{"compound": "gaseous V(NEtMe)2⁺", "system": "triplet, cation of: bis(ethylmethylamido)vanadium", "method": "ωB97X-D3(BJ)", "distance between the central V atom and a coordinating N atom [Å]": 1.818, "bond angle ∠(N–V–N) [°]": 115}